Calculated properties

compound; symmetry; system; theory; remark; result
ZnO; P6₃mc; WZ, (101̄1)[1̄21̄0] shear loading, other σij = 0; r2SCAN; -; ρv² of the slowest elastic wave under 24.5% shear strain 8.5 GPa
AlN; P6₃mc; wurtzite-type, uniaxial tension along [21̄1̄0] superimposed on a constant 8 GPa hydrostatic pressure, other stresses relaxed, stress and strain excluding the hydrostatic preload; r2SCAN; -; minimum eigenvalue of the acoustic tensor at 12.5% tensile strain 46.1 GPa
CoSi₂; Fm3̄m; CaF2-type, tensile loading along [100] at a fixed hydrostatic tensile stress of 2 GPa, remaining stresses relaxed, σ and ε referenced to the hydrostatic state; r2SCAN; run without spin, though a magnetic state lies lower at the highest stress; minimum eigenvalue of the acoustic tensor at 12.5% tensile strain 18.4 GPa
TiN; Fm3̄m; relaxed [111] tensile loading at a fixed hydrostatic pressure of 8 GPa, with the pressurized crystal as the stress and strain reference; r2SCAN; past the first instability in r2SCAN; "minimum eigenvalue of the acoustic tensor at 20% tensile strain 13.0 GPa; minimum eigenvalue of the acoustic tensor at 22.5% tensile strain -19.7 GPa; minimum eigenvalue of the acoustic tensor at 25% tensile strain -50.4 GPa; minimum eigenvalue of the acoustic tensor at 37.5% tensile strain -148.9 GPa"
RuAl; Pm3̄m; relaxed [111] tensile loading at a fixed hydrostatic pressure of 4 GPa, with the pressurized crystal as the stress and strain reference; r2SCAN; "run without spin, though a magnetic state lies lower at the highest stress; past the first instability in r2SCAN"; minimum eigenvalue of the acoustic tensor at 15% tensile strain 27.6 GPa
W; Im-3m; in tension along [110], other stresses relaxed; r2SCAN; -; "minimum eigenvalue of the acoustic tensor at 15% tensile strain 25.7 GPa; minimum eigenvalue of the acoustic tensor at 20% tensile strain 7.2 GPa"
AlAs; F-43m; in tension along [111], other stresses relaxed; r2SCAN; -; minimum eigenvalue of the acoustic tensor at 15% tensile strain 20.2 GPa
Ge; Fd3̄m; under uniaxial tension along [110], all other stress components relaxed; r2SCAN; -; minimum eigenvalue of the acoustic tensor at 17.5% tensile strain 8.1 GPa
ZrB₂; P6/mmm; AlB₂ prototype, fully relaxed shear in the (112̄2)[112̄3̄] slip system; r2SCAN; -; "ρv² of the slowest elastic wave under 14% shear strain 114.8 GPa; ρv² of the slowest elastic wave under 17.5% shear strain 19.8 GPa"
Rh; Fm-3m; in tension along [210], other stresses relaxed; r2SCAN; -; minimum eigenvalue of the acoustic tensor at 8.8% tensile strain 22.1 GPa
TaN; P6̄m2; WC-type structure, in hydrostatic tension; r2SCAN; -; "stiffness of the softest long-wavelength acoustic mode at 8% mean linear strain 89.2 GPa; stiffness of the softest long-wavelength acoustic mode at 10% mean linear strain 48.9 GPa"
HfN; Fm3̄m; under uniaxial tension along [100], all other stress components relaxed; r2SCAN; -; "minimum eigenvalue of the acoustic tensor at 5% tensile strain 101.6 GPa; minimum eigenvalue of the acoustic tensor at 7.5% tensile strain 74.0 GPa"